DFT results

[BEEF-vdW] ZrHfSnS6 [P3m1]: lowest optical phonon at the zone centre (negative if imaginary) = 12.44 cm⁻¹
[DFT (PBEsol)] monoclinic Pt2Co3Ni2Al7 [No. 10]: shortest distance from Pt to its first shell of neighbours = 2.600 Å, longest distance from Pt to its first shell of neighbours = 2.940 Å
[MVS] tetragonal TlAu2PO4 [No. 121]: mean electron effective mass = 0.45 m_e
[HISS] tetragonal Ni3Ga [No. 139], +1.5% [110] uniaxial strain: volume = 11.0 Å³/atom
[PET-MAD-S 1.6 (machine-learned potential)] cubic K3AsS4 (potassium tetrathioarsenate) [No. 217]: volume = 28.2 Å³/atom
[DFT (r2SCAN)] tetragonal Ca4V3O10 [No. 139], lattice fixed to that of Sr4V3O10: net magnetic moment = 0.18 μB/atom
[DFT (r2SCAN)] trigonal Cs2NiTeO6 [No. 164], lattice fixed to that of Cs2PdTeO6: shear modulus (Hill average) = 18.83 GPa, Young's modulus (Hill average) = 47.06 GPa, elastic constant C11 = 41.56 GPa, elastic constant C12 = 18.47 GPa, elastic constant C13 = 0.90 GPa
[DFT (LDA)] trigonal MoRuIrO6 [No. 156], under biaxial strain of -2.4% in the (0001) plane: net magnetic moment = 0.19 μB/atom
[HSE06+D3] NbS3-I [P-1]: theoretical smallest direct gap = 1.478 eV; vs observed: NbS3 (type II, P21/m): band gap = 0.38 eV (Peierls (CDW) gap 2Δ, below the Peierls transition, resistivity)
[r²SCAN+D4+SOC] orthorhombic LiSb3O4Br2 [No. 38], under biaxial strain of +1% in the (100) plane: volume = 17.6 Å³/atom
[r²SCANh] triclinic CuFeCl3Br [No. 1]: largest spin moment on one atom = 3.894 μB
[PET-MAD-S 1.6 (machine-learned potential)] tetragonal HfV2WO10 [No. 75], under 7.5 GPa pressure: volume = 11.9 Å³/atom
[DFT (PBEsol)] Ta8Mg [I4/mmm]: density of states within about 0.2 eV of the Fermi level = 1.054 states/eV per atom
[r²SCAN+D3(BJ)] monoclinic C2H8IN [No. 12]: lattice constant a = 10.70 Å, lattice constant b = 9.781 Å, lattice constant c = 5.427 Å, density = 2.141 g/cm³, mean distance to the nearest neighbour = 1.191 Å, β of the conventional cell = 109.1 °
[MACE-MPA-0 (machine-learned potential)] triclinic ordered CuIn0.5Al0.5S1.5Te0.25Se0.25 [No. 1], under 0.5 GPa pressure: volume = 21.6 Å³/atom
[hybrid DFT (HSE06)] rhombohedral Cs3SbF6 [No. 146], lattice fixed to that of Rb3SbF6: theoretical smallest direct gap = 6.002 eV